First-principles data

Q: What does HSE give for an N vacancy with added H near the Al2O3/GaN(0001) interface (0.9 Å into the GaN from interface 2, the N face, (000-1), of GaN against Al2O3) (remark: one site in one model; a lower state of another sort isn't counted; the passivant doesn't stay bonded at the defect; an unsure charge correction; not checked against measurements)?
A: The E_b,H (positive if bound) w.r.t. interstitial H 5.1 Å into GaN at E_F = E_V(GaN) is 1.22 eV.